{"formula": "L10 NiCo", "xc": "GGA-PBEsol", "lattice constant a [Å]": 2.422, "lattice constant c [Å]": 3.536}